Calculated properties

| Crystal | Space group | System | Theory | Remark | Result |
|---|---|---|---|---|---|
| gas-phase protolysis Pt(MeCp)(CH3)3 + CH₃SH → Pt(CH₃S)(CH₃)₃ + MeCpH | - | MeCpH: 1-methylcyclopentadiene | r2SCAN-D4//ωB97X-D3(BJ) | the same calculation in ωB97M-V missed its lab check on transition metals' reaction enthalpies | Δ_rH(298 K) 64.3 kJ/mol |
| amorphous oxide with a metal composition of In:Ga:Zn = 1:4:1 | - | O atom (neighbours Ga at 1.86 Å (which has 4 O), Ga at 1.89 Å (5 O), In at 2.08 Å (4 O); 3.21 Å from the defect) at an O vacancy holding one H (charge 0; as H on metal; the missing O was bonded to 1 In and 2 Ga; nearest metals Ga at 1.7 Å, Ga at 2.1 Å, In at 3.0 Å, Ga at 3.2 Å and Ga at 3.3 Å) | r2SCAN | a learned potential made the glass; it may ionize in a larger cell; this form is never the stable one in HSE06 | atomic s spin population ρ_s in the PAW sphere 0.006 electrons; α minus β p-electron population in the atom's PAW sphere 0.045 electrons |
| carbon on Si sites in the tetragonal MoSi₂(110) / N-terminated WC-type TaN(0001) coincidence interface | - | one solute atom per 0.71 nm², matched at 4:9 surface cells, rotated by 0.1°, TaN strained by 2.8% and 2.5% | RPBE | the same calculation in r2SCAN missed its lab check; an idealized interface, with no sites tried inside the TaN; the fracture surfaces are metastable | Rice-Wang change in work of separation per solute atom, solute on the TaN fracture surface (negative if embrittling) 1.32 eV |
| amorphous HfO2 on amorphous In3GaZn2O8 | - | O atom (bonded to 2 Hf at 2.03 to 2.04 Å and 1 Zn at 2.07 Å; 2.4 Å from the defect's centre; 1.5 Å into the amorphous HfO2 from the interface) at an O vacancy with added NH (charge 0; 0.1 Å into the amorphous In3GaZn2O8 from the interface) in a stack | HSE06 ΔSCF | atoms' shifts narrowly missed their lab check; one small model of the interface; a lower structure may be missing | ΔE_B(O 1s) referenced to the average line position inside the a-HfO₂ layer without the defect -0.85 eV |
| reaction Al(N(CH3)2)(CH3)* → Al(N(CH3)2)* + CH3* on Al-terminated D023-ZrAl3(110) | - | - | harmonic transition-state theory on r2SCAN+rVV10//rev-vdW-DF2 | the same calculation in rev-vdW-DF2 missed its lab check on barriers | base-10 logarithm of the forward reaction rate constant in s⁻¹ at 200 °C 3.7; base-10 logarithm of the forward reaction rate constant in s⁻¹ at 300 °C 5.2; base-10 logarithm of the forward reaction rate constant in s⁻¹ at 400 °C 6.2; log10 of the reverse rate coefficient in s⁻¹ per surface site at 300 °C, for unit coverages of the reacting species 11.2 |
| pristine Ag(111) | - | ordered monolayer of the phosphonic acid C10H6F17O3P (R-PO(OH)2 → RPO3* + H2, R = 1H,1H,2H,2H-perfluorodecyl), 2.32 molecules per nm², 1 per cell | optB88-vdW on rev-vdW-DF2 geometries | not checked against measurements | reaction energy per molecule relative to the uncoated surface and gas-phase molecules (negative = favorable) -1.04 eV |
| (111) surface of iridium with 25% of its fcc hollows occupied by oxygen in a 2×2 superstructure | - | Al atom (in C3H9AlN; bonded to N, and to O and 2 Ir of the surface) of reacted AlH3(NMe3) (split into C3H11AlN (on Ir and O) and H (on Ir)), coverage 0.98 per nm² | RPBE ΔSCF on r2SCAN+rVV10 geometries | its lab check passed, but had no case like this; its calibration, in a metal, may not carry over; other products may be lower | Al 2p3/2 binding energy (referenced to the Fermi level, calibrated to one measured line) 73.12 eV |
| H-covered GaN(0001), with one Mg atom in the nearest like top site that isn't bonded to the site | - | reaction H* + H* → H2(g) (recombinative desorption) at two neighbouring top atoms (Ga-H and Ga-H), H on three top atoms in four, 1.05 nm² cell | RPBE//r2SCAN+rVV10 | r2SCAN+rVV10 missed its lab check on barriers; a higher saddle may lie on the way; other bonds change too; the saddle covers only a later part of the step; the saddle covers only part of the step; the surface rearranged as it relaxed | barrier for the back reaction of the adsorbed products 0.91 eV |
| P42/nmc-phase Hf₀.₇₅Zr₀.₂₅O₂ whose cation sites are 6.25% Ba and whose O sites are 3.12% vacant, the vacancies compensating the dopant | - | stress-free, one quasi-random Hf23Zr7Ba2O62 cell | r2SCAN | not checked against measurements; the tetragonal cell is distorted, and is tetragonal only on average | theoretical electronic band gap (counting any defect levels) 4.48 eV |
| rutile GeO₂ | P4₂/mnm | Be in an interstitial position (Beᵢ), in the lowest form on its migration path | PBEsol | not checked against measurements | min eig(P_ij), elastic dipole tensor, q = +2, E_F − E_VBM = 0 (positive for expansion) 7.2 eV; intermediate principal component of the defect elastic dipole in charge state +2, Fermi energy at the valence-band maximum, positive for a defect that expands the host 10.9 eV; most positive principal value of the elastic dipole tensor for charge state +2, Fermi level pinned at the VBM (positive for an expansive defect) 10.9 eV |
| polar o-phase (Pca21) Hf₀.₅Zr₀.₅O₂ (011) film with 12 layers of metal ions and vacuum on both sides | - | polar axis c, Hf and Zr in alternate planes, bare | r2SCAN+rVV10 | this method missed its lab check; it may have no barrier to the lower form; only metastable | interlayer relaxation between cation layers 1 and 2 relative to the bulk (numbered from the positive polar surface) -1.7 %; interlayer relaxation between cation layers 2 and 3 relative to the bulk (numbered from the positive polar surface) -2.8 %; interlayer relaxation between cation layers 3 and 4 relative to the bulk (numbered from the positive polar surface) 1.0 %; interlayer relaxation between cation layers 4 and 5 relative to the bulk (numbered from the positive polar surface) 1.3 %; interlayer relaxation between cation layers 5 and 6 relative to the bulk (numbered from the positive polar surface) 0.9 %; interlayer relaxation between cation layers 6 and 7 relative to the bulk (numbered from the positive polar surface) 0.4 % |
| S-doped AlN (P63mc, 2.78% of N sites substituted, 1.3×10²¹ cm⁻³) | - | periodic array of neutral dopants, at the undoped r2SCAN lattice, site symmetry m, no spin-orbit coupling | TASK on r2SCAN geometries | not checked against measurements; one dopant per cell can't show mixed charge states | number of free carriers per dopant atom in the host bands 0.00 |
| pristine Ta(110) | - | W atom (in F4W; bonded to 4 F, and to Ta of the surface) of reacted WF6 (split into F4W (on Ta) and 2 × F (on Ta)), coverage 0.81 per nm² | r2SCAN ΔSCF on r2SCAN+rVV10 geometries | its lab check passed, but had no case like this; its calibration, in a metal, may not carry over; other products may be lower; less sure for a transition metal in a compound | W 4f7/2 binding energy (referenced to the Fermi level, calibrated to one measured line) 32.37 eV |
| diffusion of subsurface N toward the Si-terminated tetragonal MoSi₂(112) surface | - | the most weakly bound atom of an adsorbed layer of 4.8 N atoms/nm² (4 per cell), with the others left on the surface, from its most stable site 2.15 to 4.3 Å deep to that up to 2.15 Å deep | RPBE on rescaled rev-vdW-DF2 geometries | not checked against measurements; not the effective barrier, as the route passes a lower minimum that would trap the atom | E_TS − E_IS without zero-point energy 0.52 eV |
| a single Ag adatom on bare α-quartz SiO2(0001), closed by siloxane bridges | - | - | transition-state theory on r2SCAN+rVV10 | this method missed its lab check on barriers; the search for paths was incomplete; a saddle lies slightly off the traced path; the prefactor is assumed, and may be tenfold off; only a scale, as the barrier is under 3 kT | site-to-site jump frequency per path along the second-easiest direction at 25 °C 4.4e+11 s⁻¹; site-to-site jump frequency per path along the second-easiest direction at 100 °C 9.4e+11 s⁻¹; site-to-site jump frequency per path along the second-easiest direction at 250 °C 2.4e+12 s⁻¹; site-to-site jump frequency per path along the second-easiest direction at 400 °C 4.3e+12 s⁻¹ |
| gaseous Bi(SH)3 | - | name: tris(sulfanyl)bismuth | binary-encounter-Bethe (BEB) theory on G0W0 levels//ωB97X-D3(BJ) | not checked against measurements | E(σ_max) for electron-impact ionization 56 eV |
| Nb | Im-3m | Nb-site Ir impurity at the screw dislocation (b = 1/2⟨111⟩), Burgers vector 1/2⟨111⟩, line along ⟨111⟩, one defect per 8.5 Å of line | PBEsol | - | shortest interatomic distance to Ir in the bulk crystal 2.80 angstrom; q_Löwdin(Ir), bulk 0.27 e |
| the aqueous equilibrium [Ru(OH)4(H2O)2] + C2H8O7P2 ⇌ [Ru(C2H5O7P2)(OH)(H2O)2] + 3 H2O | - | ligand, in any protonation state: 1-hydroxyethane-1,1-diphosphonate | r2SCAN-D4/SMD//B3LYP-D4 with 12 explicit outer waters | not checked against measurements, and ωB97M-V/SMD's mean absolute error on binding constants is 2.5 log units | log10(K_eq) at T = 25 °C 8.0 |
| amorphous InGaZnO₄ | - | In atom (neighbours O at 2.10, 2.17, 2.21, 2.30 and 2.57 Å; nearest metal Zn at 3.05 Å; 1.95 Å from the defect) with the most spin in its sphere at an O vacancy holding one H (charge 0; as H on metal; the missing O was bonded to 2 In and 1 Zn; nearest metals In at 2.0 Å, In at 2.0 Å, Zn at 2.2 Å, Ga at 2.9 Å and Ga at 3.0 Å) | LAK on r2SCAN geometries | not checked against measurements; a learned potential made the glass; it may ionize in a larger cell; the isotropic part lacks core polarization; this form is never the stable one in HSE06 | isotropic hyperfine interaction with the indium-115 nucleus 2526 MHz; ¹¹⁵In hyperfine interaction along the principal axis of weakest coupling 2453 MHz; intermediate-magnitude principal value of the ¹¹⁵In hyperfine tensor 2458 MHz; principal ¹¹⁵In hyperfine coupling constant of greatest magnitude 2666 MHz |
| cassiterite (SnO₂) | - | N–Al complex (N_O–Al_Sn), charge -1, spin 1/2, about C2v symmetry, nucleus: N with 1 Al at 2.03 Å and 2 Sn at 2.11 Å, part of the defect and with the most spin | HSE06 | - | net p-electron spin within the atom's projector augmented-wave sphere 0.585 electrons |
| Ni | Fm-3m | [010] step on the (100) surface, unreconstructed, one layer high, from the vicinal (701) surface with terraces 12.1 Å wide | PBEsol | the same calculation in r2SCAN+rVV10 missed its lab check | formation energy per step-edge period 401 meV; formation energy per unit length of step edge 115.8 meV/Å |
| S at the Σ5 (310)[001] symmetric tilt grain boundary in bcc W | - | interstitial, 3.15 solute atoms per nm² | PBEsol + SOC + Landauer transport | the same calculation in r2SCAN missed its lab check on pure metals' clean boundaries; the solute changed the boundary's structure; the functionals differ widely on the added resistance; may not be converged | impurity-induced excess boundary resistance (resistance × area) 0.19 fΩ m²; RA 1.43 fΩ m²; mean reflection coefficient for electrons 53.5 %; Landauer conductance per unit cross-sectional area 0.3754 ×10¹⁵ S/m² |
| Ag_2 supported on β-Si₃N₄ (10-10) with 4.5 NH₂ per nm² and 4.5 NH per nm² | - | unreacted with the surface | r2SCAN+rVV10 | this method missed its lab check; may include a change of the surface itself | heaped or upright form energy, taken relative to the flat-lying form 0.47 eV |
| amorphous In-Zn oxide (In:Zn = 1:5) | - | Zn atom (bonded to 4 O; to 5 O without the defect; 3.79 Å from the defect) at interstitial H (charge -1; as a hydroxyl; nearest metals Zn at 2.5 Å, Zn at 2.5 Å, Zn at 2.5 Å, Zn at 2.6 Å and Zn at 3.1 Å) | r2SCAN | not checked against measurements; a learned potential made the glass; it may ionize in a larger cell; metals trap two of the electrons, and in HSE06 such forms are almost never as stable as charge +1; without the cell's charged background, about 0.2 eV higher per unit of positive charge; with the core hole its sign may differ | initial-state contribution to the Zn 1s binding energy shift from the average over Zn atoms in the defect-free film 0.54 eV; initial-state Zn 1s core-level shift (CLS) from the same atom's binding energy in the pristine structure 0.22 eV |
| reaction of Al(C₂H₅)F₂ with HF to form AlF₃ and C₂H₆ in the gas phase | - | - | ωB97M-V//ωB97X-D3(BJ) | - | κ_Eck at 100 °C for the highest-lying TS 1; κ_Eck at 200 °C for the highest-lying TS 1; κ_Eck at 300 °C for the highest-lying TS 1; κ_Eck at 400 °C for the highest-lying TS 1 |
| AlN(10-10) with NH₂ and H coadsorbed one per site on all first-layer Al and N atoms respectively | - | band of the N-H stretch of hydrogen-bonded NH bonded to three Al (one mode per cell) at the reacting site after the step N-H* + N-Hf(NH2)3* → (N)2Hf(NH2)2* + NH3 (earlier: HfCl4 binds at N-H and loses Cl as HCl, then NH3 replaces the grafted group's Cl with NH2, releasing HCl (three times)), 0.9 nm² cell | r2SCAN+rVV10 | the product may have lower forms | harmonic vibrational frequency 3183 cm⁻¹; harmonic wavenumber with deuterium substituted for hydrogen 2325 cm⁻¹ |
| vapor-phase ligand metathesis of AlH(CH₃)₂ with SiH(CH₃)₃ giving AlH₂(CH₃) and Si(CH₃)₄ | - | - | PBE0-D3(BJ)//ωB97X-D3(BJ) | not checked against measurements | Δ_rH(298 K) -1.8 kJ/mol |
| OH-terminated m-HfO₂(-111) (terminal OH: 2.3 nm⁻², bridging OH: 2.3 nm⁻²) | - | C atom (in C10H14IrO4; bonded to O and 2 C; one of 4 alike) of the adsorbed product of the step O-H* + Ir(acac)3 → O-Ir(acac)2* + Hacac, coverage 0.76 per nm² | r2SCAN+rVV10 | the product may have lower forms | length of the C–O bond 1.28 angstrom; shortest C–C bond length 1.40 angstrom; maximum C–C bond length 1.50 angstrom; height above the topmost non-hydrogen atom of the adsorbate-free surface 2.2 angstrom |
| a-Ga-Zn-O (cation ratio Ga:Zn = 1:2) | - | Zn atom (with a share of the trapped electrons; neighbours O at 2.00, 2.13 and 2.19 Å; nearest metal Ga at 2.70 Å; 1.56 Å from the defect) at an O vacancy (charge 0; the missing O was bonded to 1 Ga and 2 Zn; nearest metals Zn at 1.6 Å, Zn at 1.6 Å, Ga at 1.6 Å, Zn at 3.3 Å and Zn at 3.4 Å) | r2SCAN | a learned potential made the glass | number of s electrons gained within the atom's sphere on introducing the defect 0.07 |
| surface reaction CH₃CH₂I_ads → CH₂CH₂I_ads + H_ads on Ru(0001) with 2.9 × 10¹⁴ cm⁻² of preadsorbed PF₃ | - | 1.02 nm² cell | rev-vdW-DF2 | - | length of the breaking C-H bond in the transition state 1.54 angstrom; ν‡ (magnitude of the imaginary frequency, fixed slab) 1006 cm⁻¹; net QTAIM charge on the adsorbate in the transition state 0.08 e; ZPE(TS) − ZPE(reactant state) -0.17 eV |
| zinc-blende GaSb | F-43m | Si on Sb's site next to Te on Sb's site, in its lowest form at each charge | r2SCAN | not checked against measurements | relaxation volume ΔV_rel of the 0 charge state -11.7 Å³; biaxial strain coefficient of the formation energy, (001) plane, tensile strain positive, charge state q = 0 45 meV/%; rate of change of the formation energy with uniaxial-stress tensile strain along [110], q = 0, lowest value over orientations 21 meV/%; strain derivative of the defect formation energy for uniaxial stress along [110] (tensile strain positive), charge state 0, maximum over defect orientations 23 meV/% |
| gaseous TeEt2 | - | name: diethyltellurium | binary-encounter-Bethe (BEB) theory on G0W0 levels//ωB97X-D3(BJ) | not checked against measurements | total ionization cross section at an incident electron energy of 8 eV 0.170 Å²; total ionization cross section at an incident electron energy of 10 eV 1.00 Å²; total ionization cross section at an incident electron energy of 12 eV 2.19 Å²; total ionization cross section at an incident electron energy of 15 eV 4.38 Å²; total ionization cross section at an incident electron energy of 20 eV 8.56 Å²; total ionization cross section at an incident electron energy of 30 eV 14.1 Å² |